DFT (PBEsol) run on Zr5TiC6 (#2) (remark: doubtful: it relaxed to a cell whose proportions differ from the given one's by over 8%) finished: DOS near E_F (about ±0.4 eV) = 0.160 states/eV per atom
DFT (PBEsol) run on MgY3Rh8 (#8), neutral missing Rh atom (v_Rh) (site 1 of 4), 36-atom cell finished: DOS near E_F (about ±0.4 eV) = 0.782 states/eV per atom
rVV10 run on HfSn3Te4 (I4mm) finished: DOS near E_F (about ±0.4 eV) = 0.822 states/eV per atom, max. Γ phonon freq. (computed cell) = 134.3 1/cm
DFT-LDA run on ZrCu6Ga6 (#12), neutral Cu antisite on the Ga site (Cu_Ga) (site 3 of 3), 26-atom cell finished: DOS near E_F (about ±0.4 eV) = 0.291 states/eV per atom
WC run on AgCuAl6 (#225), neutral O at an interstitial site (O_i), 32-atom cell finished: DOS near E_F (about ±0.4 eV) = 0.352 states/eV per atom
GAM run on Ba2RuZnN (P4/mmm) finished: DOS near E_F (about ±0.4 eV) = 0.576 states/eV per atom
r2SCAN+rVV10 run on Pt3Ni4Al7 (#123), Ga dopant on an Al site (Ga_Al) (site 4 of 4), 3.57% Ga finished: DOS near E_F (about ±0.4 eV) = 0.387 states/eV per atom
r2SCAN+D3(BJ)-ATM run on Ba4Sr4Ca5 (#87) finished: DOS near E_F (about ±0.4 eV) = 1.392 states/eV per atom
DFT (PBEsol) run on HfNb3C4 (#65), Ta dopant on a Nb site (Ta_Nb) (site 1 of 2), 1 in 12 finished: DOS near E_F (about ±0.4 eV) = 0.327 states/eV per atom
HSE06 hybrid DFT run on WGe2 (tungsten digermanide) (#139), Re dopant on a W site (Re_W), 1 in 9 finished: DOS near E_F (about ±0.4 eV) = 0.158 states/eV per atom
r2SCAN+SOC run on Ti7BiGa4N4 (#8), close pair finished: DOS near E_F (about ±0.4 eV) = 0.446 states/eV per atom, pair interaction energy E_int (negative values indicate attraction) = -3.416 eV
r2SCAN-L run on AgTeCl3F3 (#42) finished: DOS near E_F (about ±0.4 eV) = 0.176 states/eV per atom
r2SCAN+SOC run on NpOSe (#129) (remark: doubtful) finished: DOS near E_F (about ±0.4 eV) = 0.435 states/eV per atom
r2SCAN meta-GGA run on Ba2AuGa3Ge4 (#115) finished: DOS near E_F (about ±0.4 eV) = 0.315 states/eV per atom
HSE06 hybrid DFT run on TaRhNi4 (#216), neutral Rh antisite on the Ni site (Rh_Ni), 24-atom cell finished: DOS near E_F (about ±0.4 eV) = 0.592 states/eV per atom
r2SCAN+D3(BJ)+SOC run on Ca4PdAu2Ag (#166), neutral missing Pd atom (v_Pd), 32-atom cell finished: DOS near E_F (about ±0.4 eV) = 0.562 states/eV per atom
DFT (PBEsol) run on Co2Ni3Cu2 (#107), neutral missing Co atom (v_Co) (next to 4 Co and 8 Ni), 35-atom cell finished: DOS near E_F (about ±0.4 eV) = 1.017 states/eV per atom, degree of spin polarisation around E_F = -57.22 %, net magnetic moment of the simulation cell (spin only) = 23.51 μ_B, maximum local spin moment = 1.743 μ_B
HSE03 run on Ti3V3Pt2 (R32) finished: DOS near E_F (about ±0.4 eV) = 0.569 states/eV per atom, isotropic shear modulus μ (Hill approximation) = 109.1 GPa, polycrystalline Young's modulus (Hill) = 278.7 GPa, max. Γ phonon freq. (computed cell) = 356.4 1/cm, enthalpy of mixing ΔH_mix from the Pm-3n end members Ti3Pt and V3Pt = -34.60 meV per atom, isotropic Poisson ratio (VRH) = 0.277
DFT (PBEsol) run on MoNi2Cu (#123), Co dopant on a Ni site (Co_Ni), 1 in 16 finished: DOS near E_F (about ±0.4 eV) = 0.828 states/eV per atom
r2SCAN+rVV10 run on La4Ni3O8 (La438) (#139), Fe dopant on a Ni site (Fe_Ni) (site 1 of 2), 1 in 6 finished: DOS near E_F (about ±0.4 eV) = 0.103 states/eV per atom, degree of spin polarisation around E_F = 12.19 %, net magnetic moment of the simulation cell (spin only) = 7.962 μ_B, maximum local spin moment = 3.328 μ_B
optB88-vdW run on CaNi4O8 (#166) finished: DOS near E_F (about ±0.4 eV) = 0.613 states/eV per atom, degree of spin polarisation around E_F = 39.84 %, maximum local spin moment = 1.164 μ_B
AM05 run on SrNiSi2 (#166), Sb dopant on a Si site (Sb_Si), 1 in 16 finished: DOS near E_F (about ±0.4 eV) = 0.345 states/eV per atom
r2SCAN+rVV10 run on Mg6VCrO8 (#123), neutral missing Mg atom (Va_Mg) (site 1 of 3), 32-atom cell finished: DOS near E_F (about ±0.4 eV) = 0.144 states/eV per atom, degree of spin polarisation around E_F = -45.14 %, net magnetic moment of the simulation cell (spin only) = 1.011 μ_B, maximum local spin moment = 2.814 μ_B
SCAN+rVV10 run on Hf2TaMoSi2 (#31) finished: DOS near E_F (about ±0.4 eV) = 0.276 states/eV per atom
GAM run on Y4PtZn2Al (#166), Cd dopant on a Zn site (Cd_Zn), 1 in 8 finished: DOS near E_F (about ±0.4 eV) = 0.670 states/eV per atom
HSEsol run on BaSrPdAg (#216) finished: DOS near E_F (about ±0.4 eV) = 0.469 states/eV per atom
r2SCAN meta-GGA run on IrRh6Zn (#123), neutral missing Rh atom (v_Rh) (next to 8 Rh and 4 Zn), 32-atom cell finished: DOS near E_F (about ±0.4 eV) = 1.046 states/eV per atom
TM run on ScHf3Al8 (P3m1), neutral Al vacancy (site 3 of 4), 36-atom cell finished: DOS near E_F (about ±0.4 eV) = 0.526 states/eV per atom
rMS-RPBEl run on ScNi7 (#187) finished: DOS near E_F (about ±0.4 eV) = 1.102 states/eV per atom, degree of spin polarisation around E_F = -55.35 %, maximum local spin moment = 0.484 μ_B
r2SCAN meta-GGA run on Hf6MnZn5 (#71), neutral missing Hf atom (v_Hf) (next to 6 Hf, 1 Mn and 7 Zn), 24-atom cell finished: DOS near E_F (about ±0.4 eV) = 0.594 states/eV per atom
r2SCAN+D3(BJ) run on HfTi3VN5 (#8), neutral O at an interstitial site (O_i), 30-atom cell finished: DOS near E_F (about ±0.4 eV) = 0.377 states/eV per atom
rev-vdW-DF2 run on Ti2WMoSe8 (#44) finished: DOS near E_F (about ±0.4 eV) = 0.316 states/eV per atom